First-principles data

Compound, System, Functional, Remark, Result
RuO(dmpd) adsorbed on Ru(0001), "dmpd: 2,4-dimethylpentadienyl", RPBE//rev-vdW-DF2, the same calculation in rev-vdW-DF2 missed its lab check, "formation energy (against Ru(s), CH4(g), H2O(g) and H2(g)) 8.45 eV"
C adatom on Mo(110) precovered with 12.5 CO per nm², surface cell area 1.12 nm², r2SCAN+rVV10//rev-vdW-DF2, the same calculation in rev-vdW-DF2 missed its lab check on clean surfaces, formation energy (against CH4(g) and H2(g)) 1.73 eV; change in adsorption energy from the clean surface (positive if weaker) 0.79 eV
atomic O adsorbed on Si-terminated C54-TiSi2(111), -, rev-vdW-DF2, this method missed its lab check, formation energy (against H2O(g) and H2(g)) -1.11 eV
CCO adsorbed on Rh(111) precovered with 7.9 O per nm², 1.01 nm² cell, RPBE//rev-vdW-DF2, "the same calculation in rev-vdW-DF2 missed its lab check on clean surfaces; the layer rearranges into a higher form than its reference, and a lower one may exist; the search may have missed a lower arrangement of the layer", "formation energy (against CH4(g), H2O(g) and H2(g)) 4.61 eV; change in adsorption energy from the clean surface (positive if weaker) 1.17 eV"
Ta(NH3) adsorbed on N-terminated ε-TaN(10-11), -, optB88-vdW//rev-vdW-DF2, the same calculation in rev-vdW-DF2 missed its lab check, formation energy (against Ta(s) and NH3(g)) -0.12 eV
O_i in amorphous InGaZnO₄, "at a site where it rests at charge 0 as a peroxide ion, with O bonded to In at 2.22 Å, and O bonded to Ga at 1.92 Å, Ga at 2.08 Å, In at 2.39 Å, Fermi level at the conduction band minimum, against ½O2", HSE06 hybrid DFT, "a learned potential made the glass; not checked against measurements, and a related check on crystals missed; one site in one model; includes a lasting rearrangement of the glass", formation energy (charge -2) -1.06 eV
cyclo[CH(SiH)CHCHCHCH] on the Si termination of tetragonal MoSi₂(112), -, optB88-vdW//rev-vdW-DF2, the same calculation in rev-vdW-DF2 missed its lab check; the surface itself rearranges, "formation energy (against SiH4(g), CH4(g) and H2(g)) 4.48 eV"
cyclic adsorbate cyclo[C(CH₃)CH₂CH₂CHCH] on an Ir(211) slab, -, RPBE//rev-vdW-DF2, the same calculation in rev-vdW-DF2 missed its lab check, formation energy (against CH4(g) and H2(g)) 5.15 eV
iPr-amd adsorbed on Si-terminated NiSi2(111), "iPr-amd: N,N'-diisopropylacetamidinate", rev-vdW-DF2, this method missed its lab check, "formation energy (against CH4(g), NH3(g) and H2(g)) 5.38 eV"
CN adsorbed on the Ni(111) surface, -, optB88-vdW//rev-vdW-DF2, the same calculation in rev-vdW-DF2 missed its lab check, "formation energy (against CH4(g), NH3(g) and H2(g)) 2.10 eV"
Al(acac)Cl adsorbed on Al/Ir-terminated IrAl(110), acac: acetylacetonate, optB88-vdW//rev-vdW-DF2, the same calculation in rev-vdW-DF2 missed its lab check, "formation energy (against Al(s), CH4(g), H2O(g), HCl(g) and H2(g)) -0.28 eV"
O-site N in amorphous Ga-Zn mixed oxide ([Ga]:[Zn] = 1:5), "O site with original O–Zn bond lengths of 1.85, 1.94, 2.02 and 2.44 Å, E_F at the CBM, referenced to ½N₂ and ½O₂", r2SCAN meta-GGA, "a learned potential made the glass; not checked against measurements, and a related check on crystals missed; one site in one model", formation energy (charge +1) 4.83 eV
interstitial H near the interface of amorphous Al2O3 on β-Ga2O3(-201), "1.1 Å into the amorphous Al2O3 from interface 2, bonded to 1 O at charge +1, bonded to 1 Ga at charge -1, Fermi level at the VBM of β-Ga2O3, against H2 molecules", HSE06 hybrid DFT, one site in one model; not checked against measurements, formation energy (charge +1) -3.36 eV; formation energy (charge -1) 4.54 eV
"nitrogen incorporated in place of oxygen in an amorphous oxide of In, Ga and Zn in the atomic ratio 1:1:2", "at an O site originally bonded to In at 2.04 Å, Zn at 2.07 Å, Zn at 2.10 Å, In at 2.17 Å, Fermi level at the conduction band minimum, against ½N2 and ½O2", HISS, "a learned potential made the glass; not checked against measurements, and a related check on crystals missed; one site in one model", formation energy (charge +1) 5.99 eV; formation energy (charge -1) 3.32 eV
CH3CH2CH2 adsorbed on Si-terminated tetragonal WSi2(112), -, rev-vdW-DF2, this method missed its lab check, formation energy (against CH4(g) and H2(g)) 0.73 eV
O interstitial in amorphous In-Zn-O (In:Zn = 1:2), "at a site where it rests at charge 0 as a peroxide ion, with O bonded to Zn at 1.99 Å, In at 2.13 Å, Zn at 2.45 Å, and O bonded to Zn at 2.08 Å, In at 2.30 Å, In at 2.31 Å, Fermi level at the conduction band minimum, against ½O2", HSE06 (relaxed in HSE06), "a learned potential made the glass; not checked against measurements, and a related check on crystals missed; one site in one model", formation energy (charge 0) 0.81 eV
W(cyclo[CCHCHCHCHCH])(C₆H₆)* on the W(110) surface, -, optB88-vdW//rev-vdW-DF2, the same calculation in rev-vdW-DF2 missed its lab check, "formation energy (against W(s), CH4(g) and H2(g)) 9.62 eV"
PtCp adsorbed on Si-terminated PtSi(011) (axes b < a < c), -, RPBE//rev-vdW-DF2, the same calculation in rev-vdW-DF2 missed its lab check, "formation energy (against Pt(s), CH4(g) and H2(g)) 6.24 eV"
"ScCl/Al₃Sc(111) adsorption system (Al/Sc-terminated, 13.8 Al/nm² preadsorbed)", surface cell area 1.16 nm², rev-vdW-DF2, this method missed its lab check on clean surfaces, "formation energy (against Sc(s), HCl(g) and H2(g)) -1.88 eV; change in adsorption energy from the clean surface (positive if weaker) 0.42 eV"
F interstitial in amorphous In-Ga-O (In:Ga = 3:1), "site of a twofold-coordinated fluoride anion at charge -1, F–Ga and F–In distances of 2.06 and 2.15 Å respectively, Fermi energy at the conduction band edge, with respect to ½F₂", HSE06 hybrid DFT, a learned potential made the glass; not checked against measurements; one site in one model, formation energy (charge -1) -2.50 eV
O interstitial in amorphous In-Zn-O (In:Zn = 1:1), "at a site where it rests at charge 0 as a peroxide ion, with O bonded to Zn at 2.08 Å, In at 2.18 Å, and O bonded to Zn at 1.96 Å, In at 2.19 Å, Zn at 2.36 Å, Fermi level at the conduction band minimum, against ½O2", HSE06 hybrid DFT, "a learned potential made the glass; not checked against measurements, and a related check on crystals missed; a single hole may be bound too weakly; one site in one model", formation energy (charge -1) 0.81 eV
interstitial O in amorphous In-Ga-Zn oxide (In:Ga:Zn = 3:2:1), "at a site where it rests at charge 0 as a peroxide ion, with O bonded to In at 2.11 Å, In at 2.34 Å, In at 2.56 Å, and O bonded to In at 2.17 Å, In at 2.26 Å, In at 2.31 Å, Fermi level at the conduction band minimum, against ½O2", HISS, "a learned potential made the glass; not checked against measurements, and a related check on crystals missed; one site in one model", formation energy (charge 0) 1.00 eV
F interstitial in amorphous In-Zn-O (In:Zn = 2:1), "site where it relaxes to a fluoride ion in the -1 charge state, d(F–Zn) = 2.04 Å, d(F–In) = 2.21, 2.54 Å, E_F = E_C, μ_F = ½E(F₂)", r2SCAN meta-GGA, a learned potential made the glass; not checked against measurements; one site in one model, formation energy (charge -1) -2.52 eV
"incorporated water (one molecule, as H2O or two hydroxyls) in amorphous In-Ga-Zn-O with [In]:[Ga]:[Zn] = 2:3:1", "mean over sites beside voids, Fermi level at the conduction band minimum, against water vapour", HSE06 hybrid DFT, "a learned potential made the glass; not checked against measurements, and a related check on crystals missed; without dispersion", "formation energy (charge 0, as two hydroxyls) -0.79 eV; formation energy (charge 0, as a whole molecule) -0.21 eV"